Calculated properties

At the r2SCAN+rVV10 level, YbAuSi (#44) shows a bulk modulus of 100 GPa.

According to r2SCAN meta-GGA, BaInAlTe4 (#23) has a bulk modulus of 23 GPa.

At the r2SCAN meta-GGA level, Li3Nb6O11 (#164) shows a bulk modulus of 124 GPa.

At the r2SCAN meta-GGA level, ZrCu6Si2 (P4/mmm) shows a bulk modulus of 157 GPa.